Simulation summary

Crystal & Space group & Theory & ΔEf [eV atom⁻¹] \\
\hline
YSc2N3 & P-3m1 & r2SCANh & -2.07 \\
Cu2VO3(AsO4) & Cm & r2SCAN+U & -1.50 \\